| compound | case | theory | remark | forward barrier E$_{a}$,fwd, referenced to the adsorbed reactant [eV] |
|---|---|---|---|---|
| BH$_{2}$OC(CF$_{3}$)(CHC(CF$_{3}$)(O))* → hfac* + BH$_{2}$* on Rh(100) | hfac: hexafluoroacetylacetonate | RPBE//rev-vdW-DF2 | a lower, chelated state may have been missed | 0.66 |